rev-vdW-DF2 run on MgSn5 (P-62m), (10-10) surface, 9.8 Å film finished: calculated band gap = 0.00 eV
HSE06 run on CuNi3Sn2Sb (010) surface (Cm, No. 8), 8.0-Å-thick slab finished: calculated band gap = 0.00 eV
BEEF-vdW run on PdNiCu4 (101) surface (P4/mmm, No. 123), 10.2-Å-thick slab finished: calculated band gap = 0.00 eV
HSE06 run on Ge3O4 (010) surface (Pbam, No. 55), 8.4-Å-thick slab finished: calculated band gap = 2.82 eV
HSE06 run on In3GaAl2P6 (Cm, No. 8) finished: calculated band gap = 2.22 eV
LDA run on LiBaGaP2 (100) surface (C2/m, No. 12), 5.4-Å-thick slab finished: calculated band gap = 0.78 eV
HSE06 run on Ni2CuSb (110) surface (Fm-3m, No. 225), 6.3-Å-thick slab finished: calculated band gap = 0.00 eV
HISS run on Ti2ZrMoTe8 (P2/m, No. 10), atomically thin sheet, number of layers: 2 (remark: not the ground state) finished: calculated band gap = 0.00 eV
r2SCAN run on EuCrO4 (I41/amd), (100) surface, 7.3 Å film finished: calculated band gap = 0.00 eV
PBEsol run on NbCo2Al3 (110) surface (P4/mmm, No. 123), 6.0-Å-thick slab finished: calculated band gap = 0.00 eV
HSE06 run on Mg4Ag5Sn (P4/mmm, No. 123) finished: calculated band gap = 0.00 eV
r2SCAN run on zincblende aluminium arsenide (110) surface (F-43m, No. 216), 8.0-Å-thick slab finished: calculated band gap = 1.52 eV; vs lab value: bulk AlAs (F-43m): band gap 2.2 eV (0 K)
PBEsol0 run on ZnCdGe2N4 (Pc, No. 7) finished: calculated band gap = 3.41 eV
HSE06 run on MgCd3S2Se2 (11-20) surface (R3m, No. 160), 4.2-Å-thick slab finished: calculated band gap = 3.20 eV
PBEsol run on ScCoFeGe2 (I-4m2), (100) surface, 5.8 Å film finished: calculated band gap = 0.00 eV
LDA run on CoNiAs (110) surface (F-43m, No. 216), 9.5-Å-thick slab finished: calculated band gap = 0.00 eV